Calculated properties

Within DFT (r2SCAN), a Ga atom (bonded to 5 O; 1.98 Å from the defect) at an O vacancy (charge +2; the missing O was bonded to 1 In, 1 Ga and 2 Zn; nearest metals Ga at 2.0 Å, Zn at 2.1 Å, Zn at 2.2 Å, In at 2.4 Å and Ga at 3.5 Å) in amorphous form of InGaZnO4 (remark: not checked against measurements; a learned potential made the glass; without the cell's charged background, about 0.2 eV higher per unit of positive charge; with the core hole its sign may differ) is found to have an initial-state contribution to the Ga 1s binding energy shift from the average over Ga atoms in the defect-free film of 0.56 eV and a change in the atom's initial-state Ga 1s binding energy on introducing the defect of 0.51 eV.